Computed values

compound; case; theory; remark; result
bare NiAl(110); "O atom (in C5MoO5; bonded to C; one of 5 alike) of reacted Mo(CO)6 (split into C5MoO5 (on Al and Ni) and CO (on Ni)), coverage 1.08 per nm²"; r2SCAN+rVV10; other products may be lower; "bond distance R(O–C) 1.15 Å; z coordinate relative to the highest non-hydrogen atom of the slab without adsorbate 3.2 Å"
InGaZnO4 (amorphous, low density, 4.75 g/cm³); "Ga atom (neighbours O at 1.95, 1.99 and 2.02 Å; H at 1.56 and 1.85 Å; nearest metal Ga at 2.94 Å; 1.56 Å from the defect) at an O vacancy holding two H (charge 0; as two H on metals; the missing O was bonded to 1 Ga and 2 Zn; nearest metals Ga at 1.8 Å, Zn at 2.0 Å, Zn at 2.8 Å, In at 2.9 Å and Ga at 3.7 Å)"; LAK ΔSCF on r2SCAN geometries; "not checked against measurements; a learned potential made the glass"; Ga 2p core-level binding energy shift relative to the Ga average in the defect-free film -0.01 eV
amorphous Al2O3 with a surface fluorine density of 7.2 nm⁻²; "F atom (bonded to H, and to Al of the surface; donating an H bond to F) of intact adsorbed HF, coverage 0.90 per nm²"; PBEsol ΔSCF on r2SCAN+rVV10 geometries; "its lab check passed, but had no case like this; one small patch, and a learned potential made the glass; the surface is metastable, as it has a lower form; at best metastable, as a reacted form is lower; a bond of the surface opens"; F 1s core ionization energy (relative to the vacuum level of the surface with no adsorbate, calibrated using one experimental peak) 694.07 eV
dimer-reconstructed (100) face of Si0.5Ge0.5 with OH bound to each dimer's silicon atom and H to its germanium partner, alternating sides along the row; etch step (*Ge)(*GeH)(*Si)Si(OH) + HBr(g) → (*Ge)(*GeH)SiBr(OH) + *SiH (HBr breaking the Si-Si back bond), at the Si that starts bonded to O at 1.66, Si at 2.36, Ge at 2.40 and Ge at 2.47 Å, whose 2.36 Å bond breaks, 1.22 nm² cell; transition-state theory on r2SCAN+rVV10; "this method missed its lab check on barriers; a lower path may exist; one random arrangement of the alloy; other bonds change too"; "log10 reaction rate (s⁻¹ per free site, from gas, 1 Torr, 25 °C) -9.9; log10 reaction rate (s⁻¹ per free site, from gas, 1 Torr, 250 °C) -4.6; log10 reaction rate (s⁻¹ per free site, from gas, 1 Torr, 600 °C) -1.7; log10 of the elementary-step rate constant in s⁻¹ from the adsorbed state at T = 25 °C -6.5; log10 of the elementary-step rate constant in s⁻¹ from the adsorbed state at T = 250 °C 1.8; log10 of the elementary-step rate constant in s⁻¹ from the adsorbed state at T = 600 °C 6.3"
the reaction Al(CH3)2ClI* → Al(CH3)2Cl* + I* on Al-terminated θ-CuAl2(001); -; r2SCAN+rVV10//rev-vdW-DF2; "the same calculation in rev-vdW-DF2 missed its lab check; the saddle has no imaginary mode on a rigid slab; the top lies below the separated reactants or products"; activation energy (E_a) relative to the adsorbed reactant state -0.02 eV
amorphous HfO2 surface bearing 6.7 OH groups per nm²; tricarbonyl(trimethylenemethane)ruthenium adsorbed, 1.19 nm² cell; transition-state theory on HSE06-D3(BJ)//r2SCAN+rVV10; "not checked against measurements; one patch of a glass that a learned potential made"; "Arrhenius activation energy for molecular desorption (250 °C) 0.96 eV; log10(k_des/s⁻¹) for molecular desorption at 150 °C 5.6; log10(k_des/s⁻¹) for molecular desorption at 250 °C 7.8; log10(k_des/s⁻¹) for molecular desorption at 350 °C 9.2; log10(k_des/s⁻¹) for molecular desorption at 450 °C 10.3"
polar orthorhombic (Pca21) ZrO2 with Y on 12.5% of the cation sites and compensating vacancies on 3.12% of the O sites, with the dopants filling adjacent cation planes in turn, normal to the polar phase's c axis; stress-free, Zr28Y4O62 cell; r2SCAN+rVV10; the polar phase is strongly distorted; "crystal density 5.885 g/cm³; effective infrared-active mode frequency 249 cm⁻¹"
Si-O bond breaking by H2O, with assistance from H2SO4, in the water-solvated SiF3-OSi(OH)3 cluster model of SiO2; 3 further explicit waters, etchant at 1 mol/L, its parts already together, associative path; ωB97M-V/SMD//B3LYP-D4; "this method missed its lab check; no saddle was found, so a constrained structure stands in for it"; ΔE‡_el (separated reactants → TS1, Si-O bond formation) -35.7 kJ mol⁻¹